Calculated properties

We ran PBE0-D3(BJ)/SMD//B3LYP-D4 on H2PO4⁻-promoted hydrolytic scission of the Si–N bond of the Si3N4 model cluster Si(NHSiH3)2(OH)-NHSiH3 in water (3 further explicit waters, etchant at 1 mol/L, associative path) (remark: this method missed its lab check) and found that its G(reactant complex) − G(separated reactants) at 25 °C is 11.2 kJ mol⁻¹, its Gibbs free energy of the first transition state (Si-O bond formation) relative to the separated reactants at 25 °C is 75.9 kJ mol⁻¹, its G(first intermediate, adduct) − G(separated reactants) at 25 °C is 59.4 kJ mol⁻¹, its relative free energy of the second transition structure (H transfer) at 25 °C, with the sum of the isolated reactants set to zero is 56.6 kJ mol⁻¹, its ΔG(IM2) relative to isolated reactants (adduct, T = 25 °C) is 36.6 kJ mol⁻¹ and its G_rel of the product complex (25 °C, reference: infinitely separated reactants) is -16.8 kJ mol⁻¹.
When the reaction [C2H5O]* + RuCp2 → C5H5* + [C2H5O]Ru(C5H5) (RuCp2 = bis(cyclopentadienyl)ruthenium) at a full inhibitor layer of ethanol (bound by EtOH → C2H5O* + ½ H2; 5.7 per nm²) on clean Ru(0001) (1.57 nm² cell, gas at 10 Pa) is calculated with transition-state theory on r²SCAN+rVV10 (remark: not checked against measurements; a lower path may exist; from a constrained structure, not a true saddle; with estimated vibrations), the log10 of the site-normalized net reaction rate in s⁻¹ at 150 °C, with competing channels neglected is -34.9, the log10 of the site-normalized net reaction rate in s⁻¹ at 250 °C, with competing channels neglected is -28.3 and the log10 of the site-normalized net reaction rate in s⁻¹ at 350 °C, with competing channels neglected is -23.8.
When the gas-phase ligand-exchange reaction WCl6 + Zn(C2H5)2 → W(C2H5)Cl5 + Zn(C2H5)Cl is calculated with PBE0-D3(BJ)//ωB97X-D3(BJ) (remark: not checked against measurements), the enthalpy of reaction at 298 K is -63.9 kJ mol⁻¹.
When atomic O adsorbed on Ru/Si-terminated CsCl-type RuSi(110) precovered with 13.4 O per nm² (0.97 nm² cell) is calculated with optB88-vdW//rev-vdW-DF2 (remark: the same calculation in rev-vdW-DF2 missed its lab check on clean surfaces; the surface itself rearranges; the layer rearranges into a lower form than its reference; may include a further rebuilding of the surface), the energy of formation from H2O(g) and H2(g) is -0.52 eV and the shift in adsorption energy vs. the clean surface (positive if weaker) is -0.19 eV.
When gaseous Rh(SiCl3)(CO)2 is calculated with ωB97X-D3(BJ), the magnitude of the dipole moment is 1.31 D.
We ran BEEF-vdW on rescaled rev-vdW-DF2 geometries on Ru_Si in Mo3Si(110) (Si termination, depth 3.2 Å) (remark: the same calculation in rev-vdW-DF2 missed its lab check on pure metals) and found that its substitution energy of Ru for Si relative to bulk Ru and bulk Si is 1.76 eV.
We ran r²SCAN+rVV10//rev-vdW-DF2 on the reaction H2* + Cl* → HCl* + H* on Si-terminated C49-TiSi2(021) (axes a < c < b) (remark: not checked against measurements) and found that its reaction energy E_rxn, non-interacting separate adsorbates is 0.87 eV.
When the gas-phase reaction PH2(OEt) → PH2 + OEt is calculated with a collision-limit estimate on r²SCAN-D4//PBE0-D3(BJ) (remark: not checked against measurements), the upper bound on log10(k∞/s⁻¹) at 200 °C is -13.9, the upper bound on log10(k∞/s⁻¹) at 300 °C is -8.1 and the upper bound on log10(k∞/s⁻¹) at 400 °C is -4.0.
We ran r²SCAN on r²SCAN+rVV10 geometries on one HF molecule in amorphous SiO2 of low density (remark: not checked against measurements; the glass is a bond-switching model) and found that its solution energy E_sol at the lowest-energy site (gas-phase reference, negative = bound, median over 5 simulation cells) is -0.37 eV.
When the reaction Al(CH2CHCH2)(N(CH3)2)* → Al(N(CH3)2)* + CH2CHCH2* on Al/Rh-terminated RhAl(110) is calculated with RPBE//rev-vdW-DF2, the E_a from the adsorbed reactant is 0.42 eV.
When a free pair of neutral hafnium atoms (lowest electronic state found, head-on collision, by centre-of-mass energy) is calculated with scalar-relativistic ωB97M-V (remark: not checked against measurements), the classical turning point at 300 eV is 0.969 angstrom, the classical turning point at 1000 eV is 0.748 angstrom and the classical turning point at 3000 eV is 0.571 angstrom.
When the surface reaction AlH(CH3)2I* + ScI2* ⟶ Al(CH3)2I* + ScHI2* on the Al/Sc-terminated Al3Sc(111) slab is calculated with harmonic transition-state theory on rev-vdW-DF2 (remark: this method missed its lab check on barriers; the barrier may be too low, as DFT didn't follow the whole path; a lower minimum lies just before the saddle), the log10 of the forward rate coefficient in s⁻¹ per surface site at 200 °C, for unit coverages of the reactants is 13.0, the log10 of the forward rate coefficient in s⁻¹ per surface site at 300 °C, for unit coverages of the reactants is 13.1 and the log10 of the forward rate coefficient in s⁻¹ per surface site at 400 °C, for unit coverages of the reactants is 13.1.
We ran scalar-relativistic CCSD(T) on a neutral C atom interacting with a neutral Ta atom in vacuum (lowest electronic state found, relative to the separate atoms) (remark: not checked against measurements; lacks spin-orbit coupling, which matters here) and found that its interatomic potential at 1.4 Å is -1.184 eV and its interatomic potential at 1.5 Å is -3.511 eV.
When N replacing O next to a La vacancy defect in A-lanthana (charge +2, on the O site with 4 La at 2.37 to 2.45 Å) is calculated with r2SCAN, the Bader effective charge of an individual La atom at a distance of 4.0 Å from the defect center is 2.07 e, the Bader effective charge of an individual O atom at a distance of 4.0 Å from the defect center is -1.40 e, the Bader effective charge of an individual O atom at a distance of 4.1 Å from the defect center is -1.37 e, the Bader effective charge of an individual O atom at a distance of 4.4 Å from the defect center is -1.43 e, the Bader effective charge of an individual La atom at a distance of 4.5 Å from the defect center is 2.12 e and the Bader effective charge of an individual La atom at a distance of 4.7 Å from the defect center is 2.10 e.
We ran r²SCAN-D4//ωB97X-D3(BJ) on the gas-phase dissociative ionization e⁻ + Bi(OMe) → Bi⁺ + OCH3 + 2 e⁻ (remark: not checked against measurements; an atom's spin-orbit lowering may be too small) and found that its thermodynamic threshold (T = 0 K) is 9.57 eV.
When polar orthorhombic (Pca21) ZrO2 with Ba on 3.12% of the cation sites and compensating vacancies on 1.56% of the O sites ((111) film at +2% biaxial strain, one quasi-random Zr31BaO63 cell, lowest unconstrained path found for polarization reversal in 32 formula units) is calculated with r2SCAN (remark: not checked against measurements), the ferroelectric switching barrier is 33.2 meV per formula unit.
We ran r²SCAN ΔSCF on r²SCAN+rVV10 geometries on a C atom (in C5H9N2, which has no bond to the surface; bonded to H, C and N; one of 2 alike) of reacted 1,3-dimethylimidazol-2-ylidene (turned into C5H9N2 (with H from the slab, with no bond to the surface)) on 4H-SiC(0001), with one OH on each top Si atom (coverage 1.02 per nm²) (remark: an idealized termination; other products may be lower) and found that its carbon 1s ionisation energy referred to the adsorbate-free surface's vacuum level after calibration against a single measured line is 292.45 eV, its C 1s chemical shift referenced to the substrate's own C 1s line is 4.80 eV, its C 1s BE shift from the substrate line (initial-state part only) is 3.24 eV and its C 1s XPS shift due to final-state effects, measured from the substrate's own peak is 1.56 eV.
When an H atom (neighbours Zn at 1.63 Å (which has 3 O), Ga at 1.78 Å (5 O); nearest O at 2.55 and 2.57 Å) at interstitial H (charge -1; as H on metal; nearest metals Zn at 1.6 Å, Ga at 1.8 Å, In at 3.0 Å, Zn at 3.5 Å and In at 3.5 Å) in a-In–Ga–Zn–O with cation ratio In:Ga:Zn = 2:1:2 is calculated with LAK on r²SCAN geometries (remark: such values missed their lab check, which had only other elements; a learned potential made the glass; usually not the lowest form at this charge; includes a lasting rearrangement of the glass), the electric quadrupole coupling constant C_Q of the ²H nucleus is 0.075 MHz and the quadrupole asymmetry parameter η is 0.22.
We ran transition-state theory on optB88-vdW//r²SCAN+rVV10 on the reaction O-[C5H13O2Si]* + MoO2Cl2 → O-MoOCl2(O[C5H13O2Si])* at a full inhibitor layer of trimethoxy(propyl)silane (bound by Si(nPr)(OMe)3 + H* → SiC5H13O2* + CH4O; 2.5 per nm²) on a-HfO2 with an OH site density of 6.7 sites/nm² (1.19 nm² cell, gas at 10 Pa) (remark: not checked against measurements; an unconfirmed saddle; one patch of a glass that a learned potential made; the product can fall back, so it assumes a further step that takes 1 s; with estimated vibrations) and found that its log10 of the site-normalized net reaction rate in s⁻¹ at 250 °C, with competing channels neglected is -11.4, its log10 of the site-normalized net reaction rate in s⁻¹ at 400 °C, with competing channels neglected is -12.0 and its log10 of the site-normalized net reaction rate in s⁻¹ at 550 °C, with competing channels neglected is -12.3.
When the transition state of the gas-phase reaction Al(CH3CH(CH3)O)(CH3)2 + HOSiH2OSiH2OH → Al(OSiH2OSiH2OH)(CH3CH(CH3)O)(CH3) + CH4 (singlet path, step 1 of 2; path: direct proton transfer from the second OH; second reactant: a molecular model of a pair of neighbouring silanols; surface modeled: silica) is calculated with ωB97X-D3(BJ), the Al–C distance (bond broken in the reaction) is 2.10 angstrom, the aluminum-carbon bond order from Mayer analysis for the bond that the reaction breaks is 0.74, the H-O distance (shorter bond that the reaction breaks) is 0.98 Å, the H-O Mayer bond order (shorter bond that the reaction breaks) is 0.86, the H-O distance (longer bond that the reaction breaks) is 1.16 Å and the H-O Mayer bond order (longer bond that the reaction breaks) is 0.43.
When an In atom (with a share of the trapped electrons; neighbours O at 2.17, 2.22, 2.24 and 2.52 Å; nearest metal Zn at 2.82 Å; 1.39 Å from the defect) at an O vacancy (charge 0; the missing O was bonded to 2 In and 2 Zn; nearest metals In at 1.4 Å, Zn at 2.1 Å, In at 2.7 Å, Zn at 3.2 Å and Zn at 3.3 Å) in amorphous In-Zn oxide (In:Zn = 1:3) is calculated with LAK ΔSCF on r²SCAN geometries (remark: not checked against measurements; a learned potential made the glass; includes a lasting rearrangement of the glass), the indium 3d core-level binding energy minus its mean value in the film without defects is -0.24 eV.
We ran r²SCAN on HSE06 geometries on a substitutional Re atom in silicon (Si) (charge 0, spin 1/2, about D2d symmetry, nucleus: Re with 4 Si at 2.37 Å, part of the defect and with the most spin) (remark: a mean over unlike nuclei or directions) and found that its spin density integrated over the atom's Voronoi cell is 0.781 electrons.
When a Ga atom (bonded to 5 O at 1.82 to 2.09 Å) in amorphous In-Ga-Zn oxide (In:Ga:Zn = 1:3:6) (defect-free, quenched sample 2) is calculated with r²SCAN with semicore states (remark: such values missed their lab check; a learned potential made the glass), the nuclear quadrupole coupling constant C_Q of ⁷¹Ga is -24.7 MHz.
We ran HSE06 on the polar Pca2₁ phase of HfO2 with 6.25 cat.% In and 6.25 cat.% Ta (stress-free, one quasi-random Hf28In2Ta2O64 cell, single domain, axis 1 the long one and 3 along the polarization as counted from fluorite) (remark: not checked against measurements) and found that its elastic constant C11 is 349 GPa, its elastic constant C22 is 413 GPa, its elastic constant C33 is 405 GPa, its elastic constant C23 is 132 GPa, its elastic constant C13 is 96 GPa and its elastic constant C12 is 136 GPa.